crystal & symmetry & method & result \\
\hline
As$_2$La$_4$SbSe & P2/m & r²SCAN+rVV10 & mean atoms-in-molecules (AIM) charge on La 1.63 e; mean atoms-in-molecules (AIM) charge on Sb -1.61 e; mean atoms-in-molecules (AIM) charge on As -1.75 e; mean atoms-in-molecules (AIM) charge on Se -1.41 e \\
chalcopyrite GeSb$_2$Zn & - & r²SCAN+rVV10 & absolute value of the nuclear quadrupole coupling constant of germanium 1.95 MHz; position of the highest-frequency peak in the germanium NQR spectrum 0.324 MHz; V$_{zz}$ at the Sb nucleus -28.4 ×10²¹ V/m²; antimony electric field gradient (EFG) asymmetry parameter 0.68; absolute value of the nuclear quadrupole coupling constant of antimony 373 MHz; position of the highest-frequency peak in the antimony NQR spectrum 104 MHz \\
Ba3Al2SnSi & Imm2 & DFT-r2SCAN & shear modulus 22.6 GPa; Young modulus 55.8 GPa; negative ratio of transverse to axial strain 0.24; mass per unit volume 4.29 g/cm3; K 35.0 GPa; universal anisotropy index A^U 0.45 \\
Ba$_2$CuMoO$_6$ & C2/m & DFT-r2SCAN & effective mass of electrons 14.00 m0 \\
Sc4CSb2N & P-3m1 & DFT-r2SCAN & 5p-projected electron count per Sb site in the occupied bands 3.6; Sb 5p-band center vs. E$_F$ (occupied states) -3.43 eV; 2p-projected electron count per N site in the occupied bands 4.2; N 2p-band center vs. E$_F$ (occupied states) -4.35 eV \\
KLiP$_2$Si & C2/m & DFT-r2SCAN & avg. Bader vol. (K) 23.1 Å³; avg. Bader vol. (Li) 3.3 Å³; avg. Bader vol. (Si) 10.4 Å³; avg. Bader vol. (P) 36.4 Å³ \\
Ba2Sr3In5Sn & P-6m2 & DFT-r2SCAN & imaginary part of the interband dielectric function at 3 eV 12; imaginary part of the interband dielectric function at 5 eV 4.2 \\
Mo$_2$SeTe$_3$ & Pm & r²SCAN+rVV10 & L* 69; CIELAB a* (+ red, − green) 0.00; yellowness (b*) -4; CIELAB chroma C* 4 \\
Ga$_3$IrNi$_2$Ti$_3$ & P$\bar{6}$2m & DFT-r2SCAN & L* 79; CIELAB a* (+ red, − green) -1; yellowness (b*) 3; CIELAB chroma C* 3 \\
CaV2O6 & C2/c & DFT-r2SCAN & effective mass of electrons 3.40 m0 \\
La$_5$PtRu$_2$ & I4/mcm & DFT-r2SCAN & nearest-neighbour La–Ru distance 2.84 angstrom; nearest-neighbour La–Pt distance 3.30 angstrom \\
Cs3AuBr & Ama2 & r²SCAN+rVV10 & V$_{zz}$ at the Br nucleus -0.56 ×10²¹ V/m²; bromine electric field gradient (EFG) asymmetry parameter 0.75; absolute value of the nuclear quadrupole coupling constant of bromine 4.18 MHz; position of the highest-frequency peak in the bromine NQR spectrum 2.27 MHz \\